Crystal	Space group	Method	Result
tetragonal SrWMnP2	I-4m2	r2SCAN	average volume of strontium atoms by Bader partitioning 18.9 Å3; average volume of tungsten atoms by Bader partitioning 17.5 Å3; average volume of manganese atoms by Bader partitioning 11.9 Å3; average volume of phosphorus atoms by Bader partitioning 23.8 Å3
orthorhombic K2ZrH6	Ama2	r2SCAN	average volume of potassium atoms by Bader partitioning 20.1 Å3; average volume of zirconium atoms by Bader partitioning 13.2 Å3; average volume of hydrogen atoms by Bader partitioning 10.9 Å3
ScWFe4	F-43m	r2SCAN	average volume of scandium atoms by Bader partitioning 9.8 Å3; average volume of tungsten atoms by Bader partitioning 19.4 Å3; average volume of iron atoms by Bader partitioning 13.0 Å3
orthorhombic cesium magnesium phosphate	Pnma	r2SCAN	average volume of cesium atoms by Bader partitioning 37.0 Å3; average volume of magnesium atoms by Bader partitioning 5.0 Å3; average volume of phosphorus atoms by Bader partitioning 2.7 Å3; average volume of oxygen atoms by Bader partitioning 18.4 Å3
triclinic V7S8	P-1	r2SCAN	average volume of vanadium atoms by Bader partitioning 10.2 Å3; average volume of sulfur atoms by Bader partitioning 21.6 Å3
monoclinic Li3PuS4	P2/c	r2SCAN	average volume of lithium atoms by Bader partitioning 3.8 Å3; average volume of plutonium atoms by Bader partitioning 17.4 Å3; average volume of sulfur atoms by Bader partitioning 30.5 Å3
Sb2SeSI2	Pm	r2SCAN+rVV10	average volume of antimony atoms by Bader partitioning 25.2 Å3; average volume of selenium atoms by Bader partitioning 29.1 Å3; average volume of sulfur atoms by Bader partitioning 26.5 Å3; average volume of iodine atoms by Bader partitioning 44.7 Å3
orthorhombic BaHAsO4·H2O	Pbca	r2SCAN	average volume of barium atoms by Bader partitioning 24.7 Å3; average volume of hydrogen atoms by Bader partitioning 1.6 Å3; average volume of arsenic atoms by Bader partitioning 8.0 Å3; average volume of oxygen atoms by Bader partitioning 17.4 Å3